Computed values

With r2SCAN, we obtain for MnRuAs (P-62m) a formation energy per atom of -0.4 eV per atom.
Calculations on InMg<sub>2</sub>CuS<sub>4</sub> (I-42m, no. 121) with r2SCAN yield a formation energy per atom of -1.1 eV per atom.
Calculations on Ca3UN4 (I4/mmm) with HSE06 yield a formation energy per atom of -1.4 eV per atom.
With r2SCAN, we obtain for W<sub>4</sub>SrO<sub>12</sub> (Im-3m, no. 229) a formation energy per atom of -2.5 eV per atom.
With r2SCAN, we obtain for Co<sub>2</sub>Dy<sub>3</sub>Ge<sub>4</sub> (C2/m, no. 12) a formation energy per atom of -0.7 eV per atom.
Calculations on Nb3WSe8 (Pm) with optB86b-vdW yield a formation energy per atom of -0.8 eV per atom.
With r2SCAN+rVV10, we obtain for Cu2InTe3 (Cc) a formation energy per atom of -0.2 eV per atom.
With r2SCAN+rVV10, we obtain for LiGeSbSe<sub>3</sub> (P1, no. 1) a formation energy per atom of -0.5 eV per atom.
With r2SCAN, we obtain for Ir<sub>5</sub>Ta<sub>4</sub> (I4/mmm, no. 139) a formation energy per atom of -0.6 eV per atom.
With r2SCAN+rVV10, we obtain for NiAs-type TiSb a formation energy per atom of -0.6 eV per atom. Measurements on TiSb (P63/mmc) find a formation enthalpy of -140.6 kJ/mol (combustion calorimetry).
Calculations on Al<sub>2</sub>Pt<sub>2</sub>La (P4/nmm, no. 129) (no spin) with r2SCAN yield a formation energy per atom of -1.2 eV per atom.
With r2SCAN+U, we obtain for VMg<sub>14</sub>CaO<sub>16</sub> (P4/mmm, no. 123) a formation energy per atom of -3.0 eV per atom.